Simulation summary

HSE06 gives NaLi2Tl2Br5 [Cm, #8] an electron effective mass of 0.65 m₀.